Computed values

Crystal & Symmetry & System & Theory & Remark & Surface energy γ [J m-2] \\
\hline
(01-12)-oriented KAuIn₂SeS₃ surface & P3m1, #156 & - & r2SCAN+rVV10 & - & 0.39 \\
ZrTaCo4 & F-43m & (111) surface & DFT (r2SCAN) & - & 2.55 \\
(121)-oriented UTaN₃ surface & Pnma, #62 & - & DFT (r2SCAN) & - & 1.54 \\
(110)-oriented CuSi₂N₃ surface & Cc, #9 & - & DFT (r2SCAN) & may be polar & 2.19 \\
(0001)-oriented ordered W₀.₅Mo₀.₅SeS surface & P-6m2, #187 & - & r2SCAN+rVV10 & - & 0.19 \\
(01-12)-oriented Mg₃Al₁₄O₂₄ surface & P-3m1, #164 & - & DFT (r2SCAN) & may be polar & 1.64 \\
(010)-oriented TlInTeO₆ surface & Cmmm, #65 & - & r2SCAN+rVV10 & - & 1.25 \\
(100)-oriented Lu₃Fe₅O₁₂ surface & Ia-3d, #230 & - & r2SCAN+U & - & 1.34 \\
(301)-oriented Sc₅O₂N₃ surface & C2/m, #12 & - & DFT (r2SCAN) & - & 1.41 \\
(11-23)-oriented Sc₂HfTaRu₄ surface & R-3m, #166 & - & DFT (r2SCAN) & - & 2.72 \\
(10-10)-oriented SrBe₂WN₄ surface & P31c, #159 & - & DFT (r2SCAN) & - & 0.96 \\
(101)-oriented SrCu₆In₆ surface & Immm, #71 & - & DFT (r2SCAN) & - & 0.84 \\